{"compound": "cubic ordered Ga₀.₇₅Al₀.₂₅P", "space_group": "P4̄3m", "system": "Sn atom occupying a P lattice site, atomically ordered alloy", "method": "hybrid DFT (HSE06)", "distance from the Sn atom to its nearest neighbour, Ga (charge +1) [Å]": 2.57, "displacement of the Sn atom from the lattice site (charge +1) [Å]": 0.07, "distance from the Sn atom to its nearest neighbour, Ga (charge 0) [Å]": 2.54, "displacement of the Sn atom from the lattice site (charge 0) [Å]": 0.09, "distance from the Sn atom to its nearest neighbour, Ga (charge -1) [Å]": 2.51, "displacement of the Sn atom from the lattice site (charge -1) [Å]": 0.03}